Compound & Space group & Method & Result \\
\hline
Ga$_{3}$La$_{4}$Ni & #25 & r2SCAN & interband imaginary permittivity ε″ at 3 eV 10; interband imaginary permittivity ε″ at 5 eV 6.6 \\
RhTe$_{2}$Zr$_{6}$ & #189 & r2SCAN & rhodium electric field gradient (V$_{zz}$) 15.2 ×10²¹ V/m²; quadrupole asymmetry parameter for rhodium 0.00; tellurium electric field gradient (V$_{zz}$) -6.95 ×10²¹ V/m²; quadrupole asymmetry parameter for tellurium 0.00 \\
SbSn$_{3}$Y$_{2}$ & #141 & r2SCAN & number of electrons in occupied 4d states per Y atom 2.2; centre of gravity of the occupied Y 4d states with respect to the Fermi energy -2.15 eV; number of electrons in occupied 5s states per Sn atom 1.4; centre of gravity of the occupied Sn 5s states with respect to the Fermi energy -7.15 eV; number of electrons in occupied 5p states per Sn atom 2.7; centre of gravity of the occupied Sn 5p states with respect to the Fermi energy -2.51 eV \\
IrRh$_{3}$Sc$_{4}$ & #139 & r2SCAN & L* (CIELAB colour) 75; color coordinate a* 7; color parameter b* 23; CIELAB chroma 24 \\
CsAuTe & Pmma & r2SCAN+rVV10 & pressure derivative of the band gap -48.3 meV/GPa; calculated hydrostatic deformation potential of the gap (dE_g/dlnV) 0.81 eV; calculated dE_g^dir/d ln V 0.81 eV; bulk modulus (K) 16.7 GPa \\
Ga$_{9}$Sr$_{3}$Zn$_{2}$ & #71 & r2SCAN & ΔH$_{f}$ -0.39 eV per atom \\
BaNb7O9 & P4/mmm & r2SCAN & interband imaginary permittivity ε″ at 3 eV 11; interband imaginary permittivity ε″ at 5 eV 6.2 \\
GaHfRu$_{2}$ & #225 & r2SCAN & L* (CIELAB colour) 76; color coordinate a* -10; color parameter b* 14; CIELAB chroma 17 \\
C$_{6}$H$_{18}$Si$_{2}$Te & #15 & r2SCAN+SOC & magnitude of the valence-band spin splitting 0.00 meV; linear-in-k valence-band spin-splitting parameter 0.00 eV Å; CB spin splitting 0.00 meV; conduction band spin splitting parameter α$_{c}$ 0.00 eV Å \\
BaGeS$_{3}$ & #14 & r2SCAN+rVV10 & hole eff. mass (b direction) 0.84 m_0; m* of holes at 4° from the c-axis 1.3 m_0; effective mass of holes at 4° to the bc-plane normal 4.0 m_0 \\
BiInMnO$_{6}$ & #163 & r2SCAN+U & cell volume per atom 11.9 Å³ per atom \\
Ca2Ni5Sb3 & Cmc21 & r2SCAN & calcium 3d density of states at the Fermi energy per eV per calcium atom 0.29; nickel 3d density of states at the Fermi energy per eV per nickel atom 0.59; antimony 5s density of states at the Fermi energy per eV per antimony atom 0.029; antimony 5p density of states at the Fermi energy per eV per antimony atom 0.36 \\